Simulation summary

With optB88-vdW//rev-vdW-DF2, we obtain for the surface step Ta(CH$_3$)Br$_4$* + H* ⟶ TaBr$_4$* + CH$_4$* on Al$_3$Ta(110) terminated by Al (remark: the same calculation in rev-vdW-DF2 missed its lab check; a lower minimum lies just before the saddle) an activation barrier from the separately adsorbed reactants of 0.51 eV.
Calculations on atomic C adsorbed on Mo(110) precovered with 6.2 O per nm² (1.12 nm² cell) with rev-vdW-DF2 (remark: the layer rearranges into a higher form than its reference, and a lower one may exist) yield a shortest bond from adsorbate C to surface Mo of 1.99 Å.
With HSE06-D3(BJ)//r²SCAN+rVV10 with a CCSD(T) cluster correction, we obtain for the etch step (*O)3SiF + H2S(g) → (*O)2SiF(SH) + *OH (H2S breaking the Si-O back bond) on amorphous SiO$_2$ surface with a coverage of 4.1 OH/nm² (at the Si that starts bonded to F at 1.58, O at 1.60, O at 1.61 and O at 1.63 Å, whose 1.63 Å bond breaks, 1.45 nm² cell) (remark: r2SCAN+rVV10 missed its lab check on barriers; one patch of a glass that a learned potential made; one site of one small amorphous model; the reference surface relaxed to a lower form; the surface is metastable, as it has a lower form) an activation barrier (from the adsorbed state) of 2.24 eV, a transition-state energy (relative to the separated reactants) of 1.80 eV, a reverse barrier of 2.08 eV and an overall barrier (largest rise from any state to a later one) of 2.24 eV.
Calculations on an O atom (bonded to 1 Ga and 2 Zn; 3.30 Å from the defect) at an O vacancy holding one H (charge +1; as H on metal; the missing O was bonded to 1 In, 1 Ga and 2 Zn; nearest metals Zn at 1.9 Å, Zn at 1.9 Å, In at 2.3 Å, Ga at 2.9 Å and Ga at 3.6 Å) in amorphous In-Ga-Zn oxide (In:Ga:Zn = 1:1:2) with LAK on r²SCAN geometries (remark: such values missed their lab check; a learned potential made the glass) yield a quadrupole coupling C_Q of ¹⁷O of -3.34 MHz.
With r²SCAN+rVV10, we obtain for the etch step *In + *PH + HCl(g) + H2O(g) → *In-Cl + *PH-H + H2O(g) (HCl splitting its H-Cl bond over In and PH, with H2O as the proton's relay) on InP(100)-(2×2), ending in P dimers with one H each (1.39 nm² cell) a zero-point correction to the activation barrier (from the adsorbed state) of -0.01 eV, a zero-point correction to the transition-state energy (relative to the separated reactants) of 0.10 eV, a zero-point correction to the co-adsorption energy of both molecules before reaction of 0.10 eV and a zero-point correction to the reaction energy (from the separated reactants to the separated products) of 0.06 eV.
Calculations on RuF5 on Al-terminated RuAl(100) with rev-vdW-DF2 (remark: this method missed its lab check on binding energies) yield a harmonic free energy of adsorption at 10 Pa (200 °C) of -7.45 eV, a harmonic free energy of adsorption at 10 Pa (300 °C) of -7.16 eV and a harmonic free energy of adsorption at 10 Pa (400 °C) of -6.87 eV.
Calculations on the band of the antisymmetric deformation of SiH3 bonded to Ge (mixed with the antisymmetric deformation of SiH3 bonded to Si; 2 modes per cell) at the reacting site after the step Si2H6(g) → SiH3* + SiH3* (at the two atoms of one dimer (bare Si and bare Ge)) on H/Si(001)-(2×1) (fully covered apart from the reacting sites) (2.4 nm² cell) with rev-vdW-DF2 (remark: the product may have lower forms) yield a harmonic wavenumber (intensity-weighted mean) of 906 cm-1.
Calculations on an interstitially incorporated O$_2$ molecule in underdense amorphous InGaZnO$_4$ (density 5.53 g cm⁻³) (at a site beside a void where it rests at charge 0 as a triplet O2 molecule, with O bonded to no metal, and O bonded to no metal, Fermi level at the conduction band minimum, against O2 gas) with HSE06 (remark: a learned potential made the glass; not checked against measurements, and a related check on crystals missed; without dispersion; one site in one model; includes a lasting rearrangement of the glass) yield a formation energy (charge 0) of 0.50 eV and a formation energy (charge -2) of -0.94 eV.
Calculations on Be$_\text{B}$ in cubic AsB with r²SCAN with HSE06 band edges + a hydrogenic model with r²SCAN's band mass (remark: this method missed its lab check) yield a transition level above valence band (0/-1) of 0.07 eV and a transition level below conduction band (0/-1) of 1.76 eV.
Calculations on Ba$_\text{C}$ in C (Fd$\bar{3}$m, no. 227) (neutral, 1e20 defects/cm³, 300 K, relaxation-time approximation) with r²SCAN + T-matrix and Boltzmann transport (remark: this method missed its lab check) yield a phonon frequency (below which 50% of the heat is carried) of 12 THz and a phonon mean free path (below which 50% of the heat is carried) of 110 nm.
With rev-vdW-DF2, we obtain for SiH$_2$F adspecies on the Si termination of tetragonal MoSi$_2$(112) (remark: this method missed its lab check) a formation energy (against HF(g), SiH4(g) and H2(g)) of -1.89 eV.
With PBE0-D3(BJ)//ωB97X-D3(BJ), we obtain for the gas-phase dissociative ionization e⁻ + Sb(OEt) → Sb + OEt⁺ (rearranged) + 2 e⁻ (remark: not checked against measurements) a thermochemical threshold energy at 0 K of 8.78 eV.